Computed values

Within GFN1-xTB (tight binding), tetragonal Al₄NPAs₂ in No. 82 (remark: without LO-TO splitting) is found to have a top optical phonon of 458 cm-1.

Within MACE-MPA-0 (machine-learned potential), AlNb3 in R-3m (remark: without LO-TO splitting) is found to have a top optical phonon of 260 cm-1.